According to transition-state theory on rev-vdW-DF2//r2SCAN+rVV10 (no better than guessing on published processes), the initial uptake of TaCl5 after the inhibitor aniline (100 Pa; a layer with a one-molecule gap in each cell wherever it stays) on clean Ru(0001) surface versus an a-SiO2 surface with 4.1 OH groups per nm² (partial pressure of the precursor: 10 Pa) (remark: this method missed its lab check on sticking probabilities; first steps on ideal surfaces, not a film's selectivity; one patch of a glass that a learned potential made; the slab has a lower form; this approach missed its lab check on selectivity; uptake on Ru(0001) may be too high) has a log10 of the uptake rate ratio of Ru(0001) to SiO2 at 250 °C of 0.4, a log10 of the uptake rate ratio of Ru(0001) to SiO2 at 400 °C of 0.8 and a log10 of the uptake rate ratio of Ru(0001) to SiO2 at 550 °C of 1.0.